Task: estimate the DFT (PBE) result for WTa [Cmmm].
Answer: electronic density of states near the Fermi level (within about 0.2 eV) 0.762 states/eV per atom, average Fermi velocity 6.293 10⁵ m/s, VRH shear modulus G 76.20 GPa, E<sub>Hill</sub> 207.2 GPa, Voigt-Reuss-Hill Poisson ratio ν<sub>VRH</sub> 0.360 and longitudinal sound speed in the polycrystalline material 4.420 km/s

Q: What does DFT (PBE) give for ScCu2GaO4 [P-3m1]?
A: The formation energy per atom is -1.83 eV per atom.